Computed values

C8H14Cl2N2O2Pd (P-1)
functional: r²SCAN+rVV10
average volume per atom: 9.8 A^3/atom

Al1 Ni2 O4 (Imma, No. 74)
functional: r²SCAN+U
average volume per atom: 9.5 A^3/atom

CuBe2GaTe4 (I-42m)
functional: r²SCAN+rVV10
average volume per atom: 24.6 A^3/atom

F6 Ga1 Rb3 (P$\bar{1}$, No. 2)
functional: r2SCAN
average volume per atom: 18.1 A^3/atom